Compound  Symmetry  System  Functional  Remark  Result
bare Mo(110) slab  -  surface Mo atom (bonded to 10 Mo, and to Cl of the adsorbate; level with the adsorbate-free surface's top heavy atom; one of 6 alike) beside intact adsorbed WCl5, adsorbate coverage of 0.89 per nm²  r²SCAN+rVV10  at best metastable, as a reacted form is lower  shortest Mo–Mo bond length 2.66 Å; length of the longest molybdenum–molybdenum bond 3.17 Å; Mo–Cl bond length to the adsorbate 2.73 Å
SiC  P63mc  cleavage on the (0001) plane, 6H polytype, cut between atomic planes 1.89 Å apart, with Si outermost on one side and C on the other  HSE06 on r²SCAN geometries  not checked against measurements; may depend on the slab's thickness  relaxed work of separation W_sep in the 1×1 surface cell (both surfaces combined) 7.20 J/m2
rutile germanium(IV) oxide  -  Os_{Ge}, charge +1, spin 3/2, about D2h symmetry, nucleus: O with 2 Ge at 1.89 Å and 1 Os at 1.94 Å, 1.94 Å from the atom with the most spin, mean of 2 alike  HSE06 hybrid DFT  the ground state is unsure  p contribution to the site's PAW-sphere spin magnetisation 0.059 electrons
zinc-blende ZnSe  F-43m  Te on Se's site  HSE06 hybrid DFT  -  only stable charge state q 0.00 e